Relaxed structures from a DFT study of In on B's site at the As core of the 90° Shockley partial in BAs (F-43m)

They can include metastable forms and reference structures, such as a clean host or a free molecule. Learned potentials proposed many of the starting structures, and made any amorphous part.

The defect in the dipole's cell (As288B287In), relaxed in r2SCAN:
576
Lattice="16.5858 -16.6472 0.0114 18.557 16.6472 -0.0169 0 0 13.5337" pbc="T T T"
As 17.334 -14.203 0.019
B 19.245 -13.496 0.021
As 13.304 -11.421 0.01
As 19.156 -11.426 0.014
B 15.252 -10.728 0.012
B 21.072 -10.709 0.01
As 9.289 -8.653 0.008
As 21.039 -8.659 0.008
As 15.21 -8.647 0.011
B 17.165 -7.965 0.011
As 17.176 -5.891 0.011
As 22.978 -5.934 0.003
B 24.926 -5.282 0.017
B 7.256 -5.163 0.007
B 13.266 -5.167 0.006
B 19.137 -5.211 0.009
As 24.95 -3.239 0.021
As 7.188 -3.073 0.001
As 13.339 -3.083 0.008
As 19.21 -3.137 0.009
B 21.178 -2.465 0.001
B 3.213 -2.426 0.022
B 15.351 -2.414 0.01
As 15.565 -0.341 0.024
B 17.548 0.349 0.006
B 0.99 0.356 0.031
As 17.79 2.421 0.011
As 23.766 2.36 -0.005
As 30.027 2.408 -0.003
As 6.493 2.487 0.004
As 12.063 2.551 0.024
B 19.782 3.115 0.009
B 31.96 3.145 -0.003
B 14 3.175 0.01
As 14.077 5.223 0.01
As 19.891 5.191 0.008
B 16.02 5.9 0.007
B 21.874 5.876 0.01
B 27.859 5.88 -0.007
As 10.251 7.972 -0.005
As 16.054 7.96 0.007
As 21.906 7.963 0.006
B 12.19 8.634 0.018
B 17.994 8.659 0.003
B 23.874 8.665 0.007
As 12.18 10.674 0.033
As 17.976 10.731 0.001
As 23.857 10.759 0.001
B 14.102 11.372 -0.006
B 19.913 11.433 0
As 19.838 13.51 -0.001
B 15.937 14.184 -0.011
B 26.913 -2.665 0.051
As 27.246 -0.696 0.127
As 2.991 -0.337 0.064
B 6.742 0.394 0.076
B 11.601 0.569 0.296
B 9.949 0.565 0.991
As 29.478 -0.556 1.503
As 9.328 2.539 1.525
B 10.282 -5.116 1.647
As 10.302 -3.001 1.588
B 7.365 5.962 1.642
As 14.415 -14.207 1.705
B 16.34 -13.498 1.71
As 16.242 -11.427 1.705
As 22.042 -11.401 1.692
B 12.301 -10.717 1.702
B 18.175 -10.735 1.705
As 18.134 -8.667 1.702
As 23.931 -8.656 1.679
As 12.262 -8.629 1.697
B 8.294 -7.95 1.706
B 20.071 -7.979 1.701
B 25.875 -8.009 1.697
B 14.228 -7.945 1.705
As 25.867 -5.98 1.709
As 14.236 -5.86 1.705
As 20.076 -5.923 1.702
As 8.291 -5.827 1.695
B 22.017 -5.26 1.698
B 16.215 -5.189 1.705
As 22.064 -3.213 1.701
As 4.242 -3.099 1.715
As 16.289 -3.112 1.709
B 23.999 -2.583 1.712
B 29.694 -2.574 1.691
B 6.198 -2.362 1.727
B 12.384 -2.351 1.682
B 18.275 -2.43 1.702
As 23.984 -0.548 1.68
As 18.463 -0.357 1.696
B 20.461 0.334 1.675
B 14.689 0.364 1.727
B 33.229 0.353 1.679
As 14.898 2.438 1.704
As 20.741 2.404 1.694
As 3.643 2.454 1.705
As 26.931 2.725 1.73
B 16.861 3.124 1.703
B 22.783 3.072 1.695
B 28.991 3.137 1.688
B 5.52 3.192 1.687
B 11.178 3.304 1.685
As 16.966 5.195 1.699
As 22.863 5.168 1.698
As 28.9 5.223 1.688
As 11.205 5.306 1.693
B 24.863 5.848 1.712
B 13.143 5.931 1.699
B 18.928 5.89 1.698
As 13.16 7.966 1.705
As 18.966 7.966 1.696
As 24.879 7.968 1.7
B 15.089 8.655 1.697
B 20.924 8.664 1.695
As 15.071 10.71 1.695
As 20.909 10.748 1.693
B 16.991 11.42 1.69
B 22.862 11.462 1.694
As 16.916 13.489 1.683
B 18.827 14.201 1.687
As 18.616 16.293 1.694
B 27.795 -5.31 1.76
As 27.781 -3.271 1.806
As 12.725 -0.282 1.768
B 3.966 0.376 1.766
As 6.033 -0.265 1.866
In 26.232 0.429 2.037
As 9.844 -0.236 3.027
B 8.351 3.275 3.247
B 9.403 -2.295 3.289
As 32.266 -0.378 3.334
B 30.207 0.323 3.297
As 8.332 5.295 3.313
As 17.337 -14.203 3.401
B 19.246 -13.492 3.404
As 13.295 -11.431 3.395
As 19.154 -11.429 3.397
B 15.247 -10.737 3.397
B 21.073 -10.727 3.391
As 9.287 -8.656 3.4
As 15.208 -8.655 3.395
As 21.035 -8.675 3.391
B 17.163 -7.971 3.395
B 22.966 -7.995 3.379
B 11.26 -7.934 3.386
As 22.96 -5.961 3.391
As 17.175 -5.896 3.395
As 11.259 -5.821 3.369
B 24.902 -5.336 3.399
B 13.255 -5.152 3.398
B 19.133 -5.214 3.394
B 7.308 -5.103 3.396
As 24.895 -3.322 3.415
As 30.635 -3.209 3.402
As 13.307 -3.059 3.408
As 19.204 -3.142 3.395
As 7.296 -2.968 3.391
B 21.164 -2.467 3.394
B 3.195 -2.431 3.398
B 15.335 -2.407 3.406
As 21.293 -0.384 3.4
As 2.972 -0.34 3.412
As 15.544 -0.335 3.442
B 17.55 0.35 3.414
B 23.237 0.273 3.377
B 0.996 0.358 3.386
B 11.787 0.395 3.442
As 17.795 2.422 3.395
As 23.725 2.351 3.407
As 29.983 2.412 3.373
As 12.026 2.48 3.372
As 6.471 2.556 3.393
B 13.975 3.139 3.392
B 19.789 3.113 3.388
B 31.941 3.129 3.377
As 14.065 5.204 3.389
As 19.895 5.193 3.387
B 16.013 5.888 3.389
B 21.881 5.879 3.387
B 27.858 5.874 3.397
B 10.252 5.964 3.377
As 10.252 7.987 3.389
As 16.048 7.952 3.386
As 21.915 7.973 3.385
B 12.195 8.632 3.399
B 17.989 8.654 3.386
B 23.889 8.683 3.389
As 12.188 10.663 3.42
As 17.972 10.726 3.382
As 23.885 10.793 3.382
B 14.099 11.382 3.393
B 19.907 11.428 3.382
As 19.827 13.503 3.377
B 15.933 14.184 3.371
B 25.866 3.093 3.486
As 25.841 5.189 3.46
B 26.798 -2.638 3.571
B 6.925 0.562 3.692
As 26.446 -0.711 4.197
B 8.569 0.557 4.401
As 9.189 2.52 4.926
As 10.289 -3 5.04
As 24.134 -0.6 4.984
B 33.219 0.349 5.038
B 7.372 5.948 5.03
As 14.403 -14.213 5.086
B 16.335 -13.505 5.092
As 16.239 -11.431 5.091
As 22.04 -11.393 5.091
B 12.29 -10.738 5.087
B 18.174 -10.738 5.09
As 18.132 -8.669 5.088
As 23.936 -8.662 5.067
As 12.256 -8.644 5.078
B 8.29 -7.951 5.093
B 14.224 -7.955 5.085
B 20.071 -7.982 5.084
B 25.873 -7.999 5.091
As 25.872 -5.972 5.102
As 14.236 -5.869 5.084
As 20.075 -5.925 5.087
As 8.289 -5.833 5.086
B 22.016 -5.263 5.084
B 27.817 -5.343 5.138
B 16.215 -5.195 5.087
B 10.274 -5.117 5.066
As 22.049 -3.22 5.091
As 4.222 -3.118 5.081
As 16.295 -3.119 5.09
B 23.977 -2.615 5.096
B 29.657 -2.516 5.087
B 6.157 -2.366 5.08
B 18.278 -2.431 5.089
B 12.335 -2.345 5.121
As 18.465 -0.355 5.103
As 29.473 -0.416 5.054
B 20.432 0.342 5.093
B 3.847 0.372 5.115
B 14.571 0.37 5.147
As 14.883 2.437 5.092
As 20.727 2.413 5.085
As 3.64 2.46 5.085
B 16.857 3.119 5.084
B 22.757 3.094 5.083
B 28.97 3.102 5.098
B 5.524 3.211 5.089
B 11.128 3.174 5.059
As 11.177 5.231 5.063
As 16.964 5.193 5.081
As 22.851 5.184 5.085
As 28.887 5.191 5.083
B 13.122 5.895 5.08
B 18.928 5.885 5.079
B 24.839 5.895 5.115
As 13.149 7.943 5.086
As 18.965 7.962 5.077
As 24.868 7.99 5.094
B 15.086 8.634 5.077
B 20.923 8.657 5.077
As 15.074 10.689 5.075
As 20.905 10.74 5.072
B 16.991 11.416 5.072
B 22.854 11.448 5.073
As 16.922 13.49 5.065
B 18.836 14.201 5.067
As 18.631 16.293 5.053
As 27.809 -3.325 5.185
As 5.799 -0.285 5.169
As 12.492 -0.258 5.242
As 27.007 2.362 5.186
B 27.557 0.319 5.468
As 8.674 -0.265 6.404
B 9.133 -2.325 6.664
As 21.395 -0.384 6.746
As 32.365 -0.377 6.742
B 23.438 0.297 6.726
B 30.423 0.299 6.713
As 23.749 2.368 6.749
B 8.348 3.253 6.659
As 8.324 5.278 6.716
As 17.337 -14.203 6.785
B 19.247 -13.496 6.787
As 13.293 -11.437 6.781
As 19.158 -11.425 6.782
B 15.245 -10.735 6.783
B 21.074 -10.707 6.777
As 9.283 -8.668 6.783
As 15.205 -8.654 6.78
As 21.042 -8.655 6.776
B 11.257 -7.956 6.767
B 17.162 -7.967 6.78
B 22.979 -7.972 6.762
As 17.175 -5.892 6.781
As 22.985 -5.925 6.774
As 11.27 -5.849 6.75
B 24.934 -5.269 6.791
B 7.254 -5.162 6.776
B 13.262 -5.172 6.775
B 19.137 -5.209 6.779
As 24.964 -3.217 6.806
As 30.647 -3.232 6.761
As 7.188 -3.072 6.768
As 13.336 -3.086 6.777
As 19.209 -3.135 6.783
B 21.176 -2.459 6.778
B 3.214 -2.426 6.786
B 15.348 -2.416 6.779
As 2.992 -0.337 6.825
As 15.561 -0.341 6.795
B 17.541 0.35 6.781
B 0.993 0.356 6.79
B 6.742 0.394 6.842
As 17.789 2.421 6.779
As 30.011 2.377 6.78
As 6.493 2.486 6.771
As 12.063 2.55 6.79
B 25.823 3.027 6.803
B 19.782 3.117 6.776
B 31.949 3.131 6.774
B 14 3.173 6.776
As 25.846 5.148 6.785
As 14.078 5.221 6.774
As 19.889 5.193 6.775
B 10.251 5.939 6.753
B 16.021 5.9 6.772
B 21.872 5.875 6.777
B 27.842 5.856 6.771
As 10.254 7.967 6.762
As 16.054 7.959 6.771
As 21.905 7.964 6.773
B 12.197 8.617 6.785
B 17.994 8.658 6.768
B 23.87 8.671 6.781
As 12.192 10.649 6.805
As 17.977 10.73 6.764
As 23.855 10.763 6.771
B 14.108 11.364 6.762
B 19.913 11.433 6.765
As 19.838 13.509 6.763
B 15.945 14.177 6.756
B 26.916 -2.591 6.89
B 11.6 0.569 7.063
As 27.267 -0.592 7.267
B 9.948 0.564 7.758
As 29.527 -0.565 8.328
As 9.327 2.538 8.292
As 23.933 -8.657 8.446
B 10.279 -5.118 8.414
As 10.3 -3.002 8.355
B 12.382 -2.352 8.449
B 20.466 0.338 8.447
B 33.254 0.349 8.438
B 7.366 5.961 8.409
As 16.926 13.483 8.449
As 14.424 -14.211 8.47
B 16.346 -13.497 8.476
As 16.245 -11.426 8.472
As 22.044 -11.401 8.459
B 12.262 -10.777 8.47
B 18.179 -10.731 8.471
As 12.239 -8.665 8.464
As 18.14 -8.66 8.469
B 8.29 -7.953 8.474
B 14.214 -7.966 8.472
B 20.081 -7.966 8.468
B 25.877 -8.014 8.463
As 25.875 -5.987 8.474
As 14.227 -5.872 8.473
As 20.093 -5.903 8.469
As 8.289 -5.829 8.462
B 27.81 -5.342 8.52
B 16.209 -5.195 8.473
B 22.042 -5.226 8.466
As 22.104 -3.159 8.469
As 4.241 -3.097 8.482
As 16.286 -3.115 8.478
B 29.713 -2.597 8.468
B 24.057 -2.5 8.486
B 6.197 -2.361 8.494
B 18.273 -2.43 8.473
As 18.465 -0.356 8.467
As 24.224 -0.416 8.457
As 12.721 -0.283 8.535
B 3.966 0.376 8.531
B 14.684 0.365 8.494
As 26.737 2.318 8.541
As 14.897 2.439 8.471
As 20.74 2.409 8.462
As 3.645 2.454 8.471
B 28.882 2.984 8.466
B 16.861 3.125 8.47
B 22.78 3.075 8.464
B 5.521 3.192 8.453
B 11.178 3.302 8.451
As 28.833 5.125 8.458
As 16.964 5.196 8.466
As 22.859 5.168 8.465
As 11.206 5.302 8.46
B 24.859 5.845 8.483
B 13.146 5.922 8.465
B 18.926 5.891 8.465
As 13.166 7.953 8.471
As 18.965 7.967 8.462
As 24.876 7.967 8.468
B 15.093 8.649 8.463
B 20.922 8.664 8.462
As 15.079 10.703 8.462
As 20.908 10.748 8.46
B 16.997 11.415 8.457
B 22.859 11.467 8.461
B 18.834 14.2 8.452
As 18.631 16.292 8.454
As 27.81 -3.316 8.567
As 6.033 -0.264 8.632
B 26.176 0.284 8.71
As 9.842 -0.236 9.793
B 8.351 3.273 10.014
B 22.971 -7.988 10.143
B 11.252 -7.945 10.15
As 11.256 -5.827 10.133
B 9.402 -2.295 10.056
As 21.342 -0.375 10.146
As 32.317 -0.379 10.098
B 23.304 0.298 10.128
B 30.308 0.316 10.058
As 29.991 2.389 10.13
As 12.025 2.479 10.139
B 31.944 3.126 10.136
As 8.333 5.293 10.079
B 10.252 5.961 10.143
As 23.883 10.797 10.146
B 19.908 11.428 10.15
As 19.829 13.503 10.145
B 15.95 14.178 10.139
As 17.342 -14.202 10.166
B 19.249 -13.491 10.17
As 13.293 -11.441 10.158
As 19.158 -11.426 10.163
B 15.245 -10.738 10.161
B 21.076 -10.724 10.157
As 9.282 -8.671 10.161
As 15.207 -8.657 10.16
As 21.04 -8.669 10.156
B 17.165 -7.969 10.16
As 22.971 -5.95 10.154
As 17.179 -5.894 10.16
B 24.913 -5.327 10.158
B 13.251 -5.156 10.164
B 19.14 -5.206 10.159
B 7.306 -5.101 10.162
As 24.924 -3.308 10.165
As 30.656 -3.221 10.17
As 13.304 -3.062 10.174
As 19.215 -3.135 10.159
As 7.295 -2.967 10.157
B 21.179 -2.451 10.157
B 3.196 -2.43 10.166
B 15.332 -2.408 10.172
As 2.974 -0.339 10.179
As 15.54 -0.335 10.207
B 1.001 0.358 10.153
B 11.784 0.396 10.209
B 17.544 0.351 10.176
As 17.794 2.423 10.162
As 23.719 2.361 10.187
As 6.471 2.555 10.16
B 25.819 3.02 10.24
B 13.975 3.139 10.16
B 19.789 3.116 10.156
As 25.845 5.143 10.195
As 14.065 5.202 10.158
As 19.893 5.195 10.154
B 27.844 5.85 10.156
B 16.013 5.887 10.157
B 21.879 5.879 10.155
As 10.254 7.982 10.154
As 16.049 7.951 10.155
As 21.914 7.974 10.152
B 12.202 8.617 10.163
B 17.99 8.653 10.155
B 23.886 8.691 10.151
As 12.2 10.641 10.178
As 17.973 10.725 10.151
B 14.109 11.371 10.16
B 26.828 -2.617 10.261
As 26.525 -0.609 10.534
B 6.923 0.561 10.46
B 8.567 0.556 11.168
As 24.222 -0.569 11.721
As 9.189 2.519 11.693
As 14.411 -14.21 11.847
B 12.293 -10.736 11.848
As 23.936 -8.662 11.831
As 12.258 -8.643 11.841
B 14.226 -7.953 11.849
B 20.075 -7.976 11.848
As 14.237 -5.868 11.848
As 8.289 -5.832 11.848
B 22.027 -5.25 11.844
B 10.274 -5.116 11.83
As 22.073 -3.201 11.846
As 10.289 -3 11.806
B 24.015 -2.586 11.841
B 29.666 -2.514 11.839
B 6.156 -2.366 11.848
B 18.281 -2.43 11.849
As 29.535 -0.406 11.767
B 20.439 0.343 11.83
B 33.239 0.351 11.808
B 28.974 3.102 11.846
B 11.128 3.174 11.826
As 11.177 5.232 11.831
As 16.964 5.194 11.85
As 28.891 5.191 11.84
B 7.372 5.948 11.796
B 18.928 5.886 11.848
B 24.841 5.896 11.848
As 18.965 7.962 11.845
As 24.868 7.991 11.842
B 15.086 8.634 11.847
B 20.922 8.657 11.845
As 15.076 10.688 11.845
As 20.905 10.74 11.841
B 16.993 11.416 11.842
B 22.854 11.449 11.84
As 16.926 13.489 11.836
B 18.839 14.201 11.838
As 18.641 16.294 11.826
B 16.339 -13.502 11.855
As 16.242 -11.428 11.854
As 22.04 -11.393 11.857
B 18.177 -10.735 11.854
As 18.136 -8.665 11.853
B 25.873 -7.999 11.853
B 8.29 -7.95 11.851
As 25.873 -5.973 11.86
As 20.083 -5.917 11.85
B 27.818 -5.346 11.87
B 16.217 -5.193 11.851
As 27.813 -3.33 11.89
As 4.222 -3.118 11.85
As 16.297 -3.118 11.853
B 12.334 -2.345 11.887
As 18.47 -0.355 11.853
As 5.798 -0.285 11.939
B 3.845 0.372 11.885
B 14.57 0.371 11.913
As 14.883 2.437 11.86
As 20.73 2.414 11.854
As 27.012 2.354 11.904
As 3.64 2.46 11.853
B 16.857 3.12 11.852
B 22.76 3.094 11.86
B 5.524 3.211 11.856
As 22.851 5.184 11.852
B 13.122 5.895 11.85
As 13.149 7.944 11.857
As 12.492 -0.258 12.008
B 27.603 0.303 11.951
As 8.674 -0.265 13.172
B 9.134 -2.325 13.43
B 8.348 3.254 13.427
B 22.976 -7.977 13.526
B 11.265 -7.944 13.531
As 11.273 -5.842 13.514
As 30.637 -3.224 13.525
As 21.373 -0.387 13.482
As 32.361 -0.368 13.507
B 23.4 0.283 13.467
B 30.42 0.321 13.462
B 25.859 3.093 13.525
As 25.847 5.191 13.513
As 8.323 5.279 13.483
B 10.251 5.943 13.52
